Computed values

DFT-r2SCAN predicts that CaB2O4(I) (300 K) has a median speed (heat carriers along the worst direction) of 2.1 km/s. r2SCAN+rVV10 predicts that MgS2O6F2 [P-3] (at 300 K) has a median speed (heat carriers) of 2.4 km/s. DFT-r2SCAN gives V2O5 [Cc] (300 K) a median speed (heat carriers) of 2.6 km/s. r2SCAN+U gives Ni2O(SO4) [C2/m] (300 K) a median speed (heat carriers along the best direction) of 2.2 km/s and a median lifetime (heat carriers along the best direction) of 1.9 ps. r2SCAN+rVV10 predicts that Pd(SO4)2 [C2/m] (300 K) has a median speed (heat carriers along the worst direction) of 1.1 km/s and a median lifetime (heat carriers along the worst direction) of 6.1 ps. r2SCAN+U gives Ag2MnTeO6 [R3] (300 K) a median speed (heat carriers along the best direction) of 1.8 km/s. DFT-r2SCAN predicts that AgS2O7 [P-1] (300 K) has a median speed (heat carriers along the best direction) of 1.9 km/s and a median lifetime (heat carriers along the best direction) of 3.1 ps. DFT-r2SCAN gives AgP2O6 [Cmcm] (600 K) a median speed (heat carriers along the best direction) of 3.1 km/s and a median lifetime (heat carriers along the best direction) of 0.50 ps.